At the r2SCAN+rVV10 level, the band of the O-H stretch of weakly hydrogen-bonded OH bonded to Si (the lower in wavenumber of 2 such; one mode per cell) at the reacting site before the step O-H* + Si(nPr)Cl3 → O-Si(nPr)Cl2* + HCl on (101) surface of α-cristobalite SiO2 with 4.9 Q³ silanols/nm² (A_cell = 1.6 nm²) (remark: such values missed their lab check in r2SCAN+rVV10; rough for a hydrogen-bonded group) shows a 0→1 transition wavenumber (Morse oscillator estimate) of 3500 cm⁻¹.